DFT results

Cu2OF2 (space group Ibam) was studied in r²SCAN+U, where its mean atoms-in-molecules (AIM) charge on Cu equals 1.31 e, its mean atoms-in-molecules (AIM) charge on O equals -1.05 e and its mean atoms-in-molecules (AIM) charge on F equals -0.78 e.

TiPd14In (space group P4/mmm) was studied in r²SCAN, where its ε2 at 3 eV excluding the intraband (Drude) term equals 12 and its ε2 at 5 eV excluding the intraband (Drude) term equals 5.6.

Within r²SCAN, Cu3Al (space group Pmmm) is found to have a 3d orbital population per Cu atom (occupied states) of 9.8, a band center ε_3d − EF of occupied Cu states of -3.45 eV, a 3p orbital population per Al atom (occupied states) of 2.7 and a band center ε_3p − EF of occupied Al states of -4.38 eV.

Mo3Mn3B8 (space group Pmm2) was studied in r²SCAN, where its partial DOS of Mo 4d states at EF per eV and Mo atom equals 0.64, its partial DOS of Mn 3d states at EF per eV and Mn atom equals 0.66 and its partial DOS of B 2p states at EF per eV and B atom equals 0.086.